Calculations on InGa3N4 [Pm] (-1% uniaxial strain along [010]) with SCAN yield a mean electron effective mass of 0.13 electron masses.
With LAK, we obtain for SnHfO4 [Pmmm, #47] (same cell size and shape as HfTiO4) a mean electron effective mass of 0.40 electron masses.
With r2SCAN+D3(BJ)-ATM+SOC, we obtain for WMo3S8 [Pmm2] (remark: doubtful) a mean electron effective mass of 0.72 electron masses.
Calculations on Cs2SiBrI5 [I4mm, #107] with r2SCAN meta-GGA yield a mean electron effective mass of 0.35 electron masses.
With DFT (PBE), we obtain for PbHfGeSiO8 [P-1, #2] a mean electron effective mass of 0.35 electron masses.
With optB88-vdW, we obtain for B2NP [Amm2, #38] (at 3 gigapascals) a mean electron effective mass of 0.41 electron masses.
With GFN1-xTB (tight binding), we obtain for MoW3S5Se3 [Pm, #6] (remark: doubtful: it relaxed to a cell whose proportions differ from the given one's by over 8%) a mean electron effective mass of 0.97 electron masses.
With DFT-LDA, we obtain for Ca3SnI8 [P3m1] (+0.5% biaxial strain in the (0001) plane) a mean electron effective mass of 0.37 electron masses.
With optB88-vdW, we obtain for orthorhombic ZnSiN2 [Pna21, #33] (+0.5% uniaxial deformation along [100]) a mean electron effective mass of 0.33 electron masses.
Calculations on Sc2Ge2S5 [P-3m1, #164] with rev-vdW-DF2 yield a mean electron effective mass of 0.38 electron masses.
With DFT (PBEsol), we obtain for ZnCd2Te3 [Imm2, #44] (ε_biax = -3% in the (010) plane, all other strains zero) a mean electron effective mass of 0.07 electron masses.
Calculations on SnO [Cmc21, #36] (at 2 gigapascals) with SCAN yield a mean electron effective mass of 0.24 electron masses.